hybrid DFT (HSE06) predicts that LiAl3In2S4Se4 (P-4) has a formation energy of -0.98 eV per atom.